First-principles data

Crystal, Case, Method, Remark, Result
gas-phase reaction Ga(iPr-amd)3 → Ga(iPr-amd)2 + iPr-amd, "iPr-amd: N,N'-diisopropylacetamidinato", r2SCAN-D4//PBE0-D3(BJ), not checked against measurements, bond dissociation enthalpy at 298 K 330.9 kJ/mol
gas-phase reaction AlH2Br → AlH2 + Br, -, PBE0-D3(BJ), not checked against measurements, bond dissociation enthalpy at 298 K 422.2 kJ/mol; reaction entropy at 298 K and 1 bar 124 J/(mol K)
gas-phase reaction MgEt2 → MgEt + Et, -, CCSD(T)//PBE0-D3(BJ), not checked against measurements, bond dissociation enthalpy at 298 K 234.2 kJ/mol
gas-phase reaction RhCp(CO)(thf) → RhCp(thf) + CO, thf: tetrahydrofuran, r2SCAN-D4//PBE0-D3(BJ), not checked against measurements, bond dissociation enthalpy at 298 K 242.0 kJ/mol
gas-phase reaction Cu(hfac)(C2H4) → Cu(hfac) + C2H4, hfac: hexafluoroacetylacetonato, ωB97M(2)//PBE0-D3(BJ), this method missed its lab check, bond dissociation enthalpy at 298 K 179.3 kJ/mol
gas-phase reaction Ga(NHtBu)3 → Ga(NHtBu)2 + NHtBu, -, ωB97M(2)//PBE0-D3(BJ), not checked against measurements, bond dissociation enthalpy at 298 K 349.9 kJ/mol
gas-phase reaction InH3(NMe3) → InH3 + NMe3, -, ωB97M-V//PBE0-D3(BJ), this method missed its lab check, bond dissociation enthalpy at 298 K 90.7 kJ/mol; Gibbs energy of reaction at 298 K and 1 bar 48 kJ/mol; Gibbs energy of reaction at 500 K and 1 bar 19 kJ/mol; Gibbs energy of reaction at 700 K and 1 bar -9 kJ/mol
gas-phase reaction TaCl4I → TaCl3I + Cl, -, PBE0-D3(BJ), -, bond dissociation enthalpy at 298 K 347.3 kJ/mol; reaction entropy at 298 K and 1 bar 150 J/(mol K)